NbLuPb2O6 (R3), compare: mixture
functional: LDA
LDA equilibrium volume: 13.67 Å3/atom
E_form calculated within the LDA: -2.589 eV per atom